## Ni3 Sn1 [#194]
r2SCAN results
shear modulus of elasticity: 74 GPa
modulus of elasticity in tension: 197 GPa

## B6 F40 Mg3 Si4 [#5]
G0W0 from r²SCAN, before the exciton results
one-shot GW bandgap before subtracting the exciton binding energy: 14.05 eV

## B1 Ir3 Sc1 [#221]
r2SCAN results
bulk modulus: 257 GPa

## In1 Mo2 Se6 V1 [#156]
r2SCAN results
maximum magnetic moment on an individual atom: 1.32 μ_B
spontaneous magnetization: 0.00 T
spin polarization ratio at the Fermi energy (absolute value): 0.00 %
E(lowest non-FM order) − E(FM): -61 meV per magnetic atom